DFT results

Task: estimate the r2SCAN, from the Fermi surface result for GaPdSc (No. 62).
Answer: mean plasma energy ħω_p 4.58 eV

Q: What does r2SCAN, from the Fermi surface give for C15 Ni2Hf (No. 227)?
A: The mean plasma energy ħω_p is 3.12 eV.

Task: estimate the r2SCAN+rVV10, from the Fermi surface result for NbAl3 (niobium trialuminide) (No. 221).
Answer: mean plasma energy ħω_p 5.76 eV

Task: estimate the r2SCAN, from the Fermi surface result for ZrSc2N3 (No. 71).
Answer: mean plasma energy ħω_p 5.46 eV